formula	space group	case	method	remark	result
Ag12Ti5SnS18	C2221	-	HSE	-	calculated electronic band gap E<sub>g</sub> with SOC included 1.07 eV
ScCoSi	P-62m, #189	(11-21) surface plane	RPBE	on the ScSi side of (11−21), next to Co, Sc and Si	dissociation barrier of adsorbed N<sub>2</sub> (RPBE) 0.97 eV; RPBE energy barrier for dissociative chemisorption of N<sub>2</sub>(g) 0.07 eV; DFT-RPBE energy of side-by-side N<sub>2</sub> dissociation products -2.09 eV; RPBE energy of the N<sub>2</sub> dissociation transition state relative to the gas-phase molecule and clean surface 0.07 eV
HfS2	Pnma	-	r²SCAN+rVV10	-	magnetization M 0.00 μB per atom
Cu<sub>2</sub>NiGe	Pmmn, #59	(010) surface plane	the study of adsorption in HSE06+D4 (starting from r²SCAN's structures)	-	energy change on hydrogen adsorption using the HSE06 hybrid functional with Grimme's D4 dispersion -0.58 eV
Sc<sub>2</sub>NF	P6<sub>3</sub>/mmc, #194	-	r²SCAN	-	average volume per atom 12.5 Å^3/atom
In<sub>3</sub>Mo<sub>2</sub>Te<sub>4</sub>Se<sub>3</sub>	P-6, #174	-	HSE	-	calculated band-gap energy 1.15 eV
NaAuIn<sub>2</sub>S<sub>4</sub>	I-42m, #121	-	GGA-PBEsol	-	ρ<sub>calc</sub> 4.84 g cm⁻³; formation energy ΔE<sub>cp</sub> relative to the most competing phases 94 meV per atom
Li<sub>4</sub>MgPd<sub>4</sub>Cu	Cmmm, #65	(010) surface plane, sites: 2	the study of adsorption in the RPA (on RPBE's orbitals and structures)	-	ΔE<sub>RPA</sub> (top − best non-top site) for H adsorption -0.21 eV; RPA energy of CO bound to a single surface atom minus that at its lowest-energy other site 0.12 eV
HgCd<sub>3</sub>O<sub>4</sub>	I-42m, #121	-	r²SCANh	-	magnetization M 0.00 μB per atom
Sr<sub>3</sub>GeO	R-3, #148	-	r²SCAN+rVV10	-	ρ<sub>calc</sub> 4.14 g cm⁻³; formation energy ΔE<sub>cp</sub> relative to the most competing phases 293 meV per atom; energy of cohesion 3.89 eV/atom; DOS at the Fermi level 0.61 per eV per atom
Sc2CrMo2O12	Fmm2	(010) surface	r²SCAN+rVV10	-	IE (semilocal DFT) 8.98 eV; semilocal EA 7.25 eV
V<sub>17</sub>Si<sub>40</sub>	C222, #21	-	r²SCAN	-	ρ<sub>calc</sub> 4.54 g cm⁻³; formation energy ΔE<sub>cp</sub> relative to the most competing phases 86 meV per atom; energy of cohesion 5.00 eV/atom; DOS at the Fermi level 0.52 per eV per atom
Ca<sub>3</sub>Pd<sub>4</sub>Pb<sub>13</sub>	Pm-3n, #223	-	r²SCAN	-	ρ<sub>calc</sub> 10.06 g cm⁻³; formation energy ΔE<sub>cp</sub> relative to the most competing phases 22 meV per atom; energy of cohesion 3.32 eV/atom; DOS at the Fermi level 0.43 per eV per atom
CaCoSi<sub>2</sub>	Cmcm, #63	(061) surface plane, spin-unpolarized	r²SCAN	-	surface energy per unit area 1.22 J/m^2
Hf<sub>2</sub>Ti<sub>2</sub>N<sub>3</sub>	R-3m, #166	-	r²SCAN	-	magnetization M 0.00 μB per atom
RbTi<sub>5</sub>O<sub>8</sub>	C2/m, #12	-	r²SCAN	-	bulk modulus 115 GPa
CaNd<sub>2</sub>Os<sub>3</sub>Si<sub>9</sub>	Cmmm, #65	(001) surface plane	r²SCAN	-	surface energy per unit area 1.05 J/m^2
W8ReAl2Si6	I4mm	-	r²SCAN	-	G-modulus 165 GPa; elastic modulus (E) 404 GPa
Sc<sub>3</sub>C<sub>2</sub>Cl	P-3m1, #164	(0001) surface plane	r²SCAN+rVV10	-	ionization energy 4.56 eV
CsIn2GaSb2Te2	I-4m2	-	r²SCAN+rVV10	-	bulk modulus 33 GPa
Hf6C5As2	R-3m	-	r²SCAN+rVV10	-	heat of formation -0.97 eV/atom
CaLaAl<sub>3</sub>O<sub>7</sub>	P2<sub>1</sub>, #4	(10-1) surface plane	r²SCAN	-	surface energy per unit area 1.08 J/m^2
RhSiSe<sub>3</sub>	R-3, #148	-	r²SCAN+rVV10	-	magnetization M 0.00 μB per atom
Ru<sub>3</sub>Al	P6<sub>3</sub>/mmc, #194	(10-10) surface plane	r²SCAN	-	surface energy per unit area 2.12 J/m^2